Simulation summary

A (111) film of CaF2 (about 13 Å thick, with Br for the outermost F) was studied in r²SCAN, where its ionization potential (IP) equals 7.91 eV.